DFT results

| crystal | system | method | remark | lower of the two B vibrational frequencies perpendicular to the path (host atoms fixed) [1/cm] | vibrational wavenumber of B in the frozen host (upper of two modes normal to the path) [1/cm] |
|---|---|---|---|---|---|
| TS for inward diffusion of B into the stepped Ir(211) surface | 1.4 B atoms/nm², between its most stable site on the surface and that up to 2.15 Å deep | rev-vdW-DF2 | the saddle leads to a state with a displaced host atom | 366 | 760 |